crystal; case; theory; isotropic ¹⁷O hyperfine constant A_iso [MHz]; uniaxial hyperfine constant b of the oxygen-17 nucleus (A∥ = a + 2b) [MHz]; ¹⁷O quadrupolar coupling constant C_Q [MHz]; Voronoi spin population of the atom [electrons]
baddeleyite-type HfO2; complex formed by N at the O position and C at the O position (NO–CO), charge +2, spin 1/2, on the O site with 3 Hf at a mean 2.08 Å and the O site with 3 Hf at a mean 2.08 Å, about C1 symmetry, nucleus: O with 4 Hf at 2.12 to 2.25 Å, 2.59 Å from the atom with the most spin; PBEsol on HSE06 geometries; -11.7; -2.92; -0.88; 0.024